At the MS0 level, Al<sub>4</sub>CoCuTi<sub>2</sub> in R-3m (+1% biaxial strain in the (11-20) plane) shows an electronic DOS in a window of about ±0.2 eV centered on the Fermi energy of 0.720 states/eV per atom.
At the PBEsol level, H<sub>6</sub>RhY in R-3m shows a B<sub>0</sub> of 84 GPa.
According to HSE06, BeCd5O6 in P3m1 has a calculated energy band gap of 1.3 eV.
At the OFR2 level, CoFe<sub>3</sub>N<sub>4</sub> in P-43m (+1.5% biaxial strain in the (001) plane, other dimensions held) shows an electronic DOS in a window of about ±0.2 eV centered on the Fermi energy of 0.502 states/eV per atom, a strain energy of 7.544 meV/atom and a mean biaxial stress (tension positive) of 8.769 GPa.
At the HSE06 level, Rh4CoAl5 in P4/mmm shows a B<sub>0</sub> of 198 GPa.
According to LDA, CoNi4Si10 in C2/m (-2% uniaxial strain along [001]) has an electronic DOS in a window of about ±0.4 eV centered on the Fermi energy of 0.231 states/eV per atom.
At the PBEsol level, Lu3Sc3P2As3Sb in Cm shows an average nearest-neighbor distance at the 6-coordinate Lu site of 2.783 Å.
According to r²SCAN, ordered CaHf<sub>0.5</sub>Ti<sub>0.5</sub>O<sub>3</sub> in I4/m has a volume per atom of 12 Å^3/atom.
According to HSE06, O<sub>10</sub>Sr<sub>4</sub>Ti<sub>3</sub> in I4/mmm (+3% shear strain between [110] and [001]) has a calculated minimum direct energy gap of 3.640 eV, a strain energy of 3.280 meV/atom and a shear stress τ of 2.796 GPa.
At the PBEsol level, CoNbRu<sub>3</sub>Ti<sub>3</sub> in P4mm shows a single-crystal elastic constant C13 of 168.4 GPa, a single-crystal elastic constant C33 of 333.0 GPa, a single-crystal elastic constant C44 of 82.22 GPa, a maximum spin magnetic moment on a single atom of 1.205 μB, a polycrystalline Poisson's ratio ν (Hill average) of 0.323 and a longitudinal sound speed in the polycrystalline material of 6.231 km/s.
At the r²SCAN+SOC level, HfZr2CoNi2Al3 in Amm2 shows a volume per atom of 16 Å^3/atom.
According to HSE06, BaSrMgH6 in P3m1 has a calculated energy band gap of 3.8 eV.
At the HSE06+D3 level, silicon tetrachloride in I-43m (at 1 GPa) shows an average electron effective mass of 0.63 mₑ.
According to r²SCAN, ordered PbGe<sub>0.75</sub>Sn<sub>0.25</sub> in Cmm2 has an E<sub>f</sub> of 0.2 eV atom⁻¹.
According to PBEsol+DMFT, LaMn3O4 in Pm-3n has a long-time d-shell moment in the paramagnet (maximum over sites) of 4.547 μB and a largest equal-time local magnetic moment of any d shell of 4.597 μB.
According to B3PW91, MgCd2Hg2Se5 in Imm2 (remark: doubtful: it includes the strain energy of another functional's geometry) has a total-energy difference E − E(ordered I-4m2) of 0.441 meV/atom.